First-principles data

r²SCAN+rVV10 predicts that orthorhombic ordered Ta$_{0.5}$Nb$_{0.5}$RuCo (space group #44) ([010] axis strained uniaxially by -1.5%) has a density of states within about 0.2 eV of the Fermi level of 1.291 states/eV per atom.
revPBE predicts that IrCoAl2 (space group I4/mmm) has a density of states within about 0.2 eV of the Fermi level of 0.418 states/eV per atom.
PBEsol gives cubic Se1 Zn1 (space group #225) a density of states within about 0.2 eV of the Fermi level of 0.282 states/eV per atom and a mean Fermi velocity of 5.121 10⁵ m/s.
PBEsol gives NaCl-type LaBi (lattice fixed to that of LaSb) a density of states within about 0.2 eV of the Fermi level of 0.164 states/eV per atom, a mean Fermi velocity of 5.480 10⁵ m/s, a shear modulus (Hill average) of 30.87 GPa, a Young's modulus (Hill average) of 80.07 GPa, an elastic constant C11 of 167.0 GPa and an elastic constant C12 of 14.95 GPa.